MS0 predicts that the (100) surface plane of Mg<sub>3</sub>Zn<sub>2</sub> (Immm) (4.4 Å thin film) (remark: doubtful: it includes the strain energy of another functional's geometry) has a surface energy of 0.87 J/m².